First-principles data

HSE06 hybrid DFT run on zinc-blende SiGe (F-43m), C on Si's site next to Sn on Ge's site, an ordered alloy (remark: C_Si–Sn_Ge(0) can rearrange into a lower defect) finished: net spin moment (charge 0) = 0 μB
HSE06 hybrid DFT run on bixbyite indium sesquioxide (Ia-3, #206), nitrogen-on-oxygen substitution next to hydrogen at an interstitial site (remark: N_O–H_i(+4) may not be converged) finished: net spin moment (charge +4) = 2 μB